Calculated properties

DD-RSH-CAM predicts that an interstitial Mn atom (Mn_i) in monoclinic ordered Ga0.125Al0.875N [Cm, #8] (an ordered alloy) has a shortest Mn–N bond length, q = -2 of 1.90 Å.